Computed values

one-shot HSE06 on r2SCAN+rVV10 orbitals and geometries predicts that a vacuum-separated ZrO2 (-111) slab containing 6 cation layers and constructed from the monoclinic structure (space group P21/c) (clean film with 1 Mg on the Zr sublattice and 1 O vacancy per cell (A = 44 Å²), Mg in the cation layer nearest the vacuum) (remark: the same calculation in r2SCAN+rVV10 missed its lab check) has a segregation energy from the film's middle (negative if favorable) of -1.613 eV per Mg.